Simulation summary

Formula; Space group; System; Functional; Remark; Result
PtSe; P42/m; neutral Ne interstitial, 32-atom cell; B3PW91; -; "computed largest spacing between adjacent energy levels near the Fermi level 1.149 eV; computed occupied-unoccupied gap 1.149 eV"
cubic V7Ni; No. 229; copper atom occupying a nickel lattice site, substituted fraction x = 1/4; HSE; -; density of electronic states g(E) within roughly 0.4 eV on either side of the Fermi level 0.939 states/eV per atom
orthorhombic ordered AlP0.5As0.5 (100); No. 31; film 3.9 angstroms in thickness; HSE; -; electron affinity 3.47 eV
ScAgH4Cr2O10; P-1; neutral O vacancy (site 3 of 5), 36-atom cell, from the pure elements; AM05; doubtful: it includes the strain energy of another functional's geometry; E_form 2.80 eV
tetragonal YTiIr2Al; No. 119; neutral iridium vacancy, supercell size: 25 atoms; HISS; -; density of electronic states g(E) within roughly 0.4 eV on either side of the Fermi level 0.527 states/eV per atom
hexagonal ZrTaAlC; No. 186; oxygen atom occupying a carbon lattice site, doped with 12.5% oxygen; HSE; -; density of electronic states g(E) within roughly 0.4 eV on either side of the Fermi level 0.267 states/eV per atom
orthorhombic Y3GeTe2 (100); No. 71; film 4.2 angstroms in thickness; r²SCAN; -; "⟨dNN⟩ 2.854 Å; film thickness measured between the outermost atomic centers 2.908 Å; minimum distance between any two atoms 2.707 Å"
cubic VIrCoAl; No. 216; -; GGA-PBEsol; -; "a 5.879 Å; calculated density 10.76 g/cm³; ⟨dNN⟩ 2.546 Å; minimum distance between any two atoms 2.546 Å"
tetragonal La8RhGe5; No. 82; -; r²SCAN; -; "a 9.265 Å; c-axis length 9.492 Å"
InGa7; I4/mmm; -; r2SCAN+D3(BJ); -; computed energy band gap 0.00 eV
tetragonal Ti4NbGa3 (100); No. 139; film 10.9 angstroms in thickness; r²SCAN; -; work function φ 4.55 eV
In2Ga2As3Sb; Pmm2; neutral Sb-on-Ga antisite (next to 2 As and 2 Sb), 32-atom cell; HSE; -; "computed largest spacing between adjacent energy levels near the Fermi level 0.426 eV; computed occupied-unoccupied gap 0.426 eV; cell spin magnetic moment 0.000 Bohr magnetons; largest local magnetic moment (spin contribution) 0.000 Bohr magnetons"